HSE12 gives the (0001) face of cadmium monoxide (CdO) (P63/mmc) (thickness t = 7.1 Å) (remark: doubtful: this k-mesh is coarse for a metal) a CBM depth below vacuum of 4.07 eV.